Calculated properties

* TlLa2CuO6 (space group R-3, No. 148): r²SCAN volume 13.4 Å3/atom